DFT results

r²SCAN, of the electrons alone, at long wavelengths gives TaLaO4 in Cmc21 a birefringence of 0.063 and a n of 2.171.
r²SCAN, of the electrons alone, at long wavelengths predicts that Cd2ZrF8·6H2O in C2/c has a birefringence of 0.013 and a n of 1.530.
HSE06, of the electrons alone, at long wavelengths predicts that HgLiB3O6 in P21 has a birefringence of 0.226 and a n of 1.625.
r²SCAN, of the electrons alone, at long wavelengths predicts that alpha-NaFeO2-type HfSrN2 has a birefringence of 0.149 and a n of 2.935.